[r2SCAN molecular dynamics] GaN in P63mc, recoiling Ga atom, wurtzite structure, bonded to 4 N, 192-atom cell at 0 K, kicked about 3° off [000-1], 69° from pointing at a bonded neighbour, on a line that passes 0.2 Å from the N atom 3.2 Å ahead: peak displacement of the struck atom (11.9 eV recoil) = 1.73 angstrom, peak displacement of the struck atom (14.3 eV recoil) = 1.85 angstrom, peak displacement of the struck atom (17.2 eV recoil) = 1.98 angstrom, peak displacement of the struck atom (20.6 eV recoil) = 2.11 angstrom, peak displacement of the struck atom (24.8 eV recoil) = 2.24 angstrom, peak displacement of the struck atom (29.7 eV recoil) = 2.37 angstrom
[r2SCAN molecular dynamics] MoS2, primary S recoil, 2H polytype, bonded to 3 Mo, 150-atom cell at 0 K, at r2SCAN+rVV10's lattice, kicked along [-0.18 -0.82 1 0.12], 50° from pointing at a bonded neighbour, on a line that passes 0.8 Å from the Mo atom 3.9 Å ahead: peak displacement of the struck atom (22.6 eV recoil) = 4.34 angstrom, peak displacement of the struck atom (24.8 eV recoil) = 5.26 angstrom